DFT results

Within r2SCAN, orthorhombic Am2(CO3)2(C2O4)·2H2O in Amm2 is found to have a ΔHf of -1.76 eV atom⁻¹.
tetragonal PdMoZr6 in I4/mmm was studied in r2SCAN, where its ΔHf equals -0.14 eV atom⁻¹.
Within r²SCAN+U, monoclinic Co2TlO4 in P2/m is found to have a ΔHf of -0.99 eV atom⁻¹.
Within r2SCAN, tetragonal SrLi2SiSe4 in I-42m is found to have a ΔHf of -1.39 eV atom⁻¹.
Within r2SCAN, monoclinic In3Hf4Sc2N3 in C2/c is found to have a ΔHf of -1.23 eV atom⁻¹.
Within r²SCAN+U+rVV10, monoclinic MnLiRbCl4 in P21/m is found to have a ΔHf of -1.89 eV atom⁻¹.
Within r²SCAN+rVV10, monoclinic U2PaTl3Se6 in C2/m is found to have a ΔHf of -1.17 eV atom⁻¹.
Within r2SCAN, hexagonal Zr2PTe in P63/mmc is found to have a ΔHf of -1.37 eV atom⁻¹.
tetragonal ordered Ba0.05Sr0.2Ca0.75 in P4/mmm was studied in r2SCAN, where its ΔHf equals 0.02 eV atom⁻¹.
cubic Ga3In2Y3O12 in Ia-3d was studied in r2SCAN, where its ΔHf equals -2.74 eV atom⁻¹.
Within r²SCAN+U, Ra2GdUO6 in Fm-3m is found to have a ΔHf of -3.50 eV atom⁻¹.
Within r²SCAN+rVV10, C6H4N2O7 in P21 is found to have a ΔHf of -0.42 eV atom⁻¹.